At the DFT (r2SCAN) level, SrCaCu4Al2 (space group P-6m2) shows an ε$_2$^inter(3 eV) of 3.2 and an ε$_2$^inter(5 eV) of 4.7.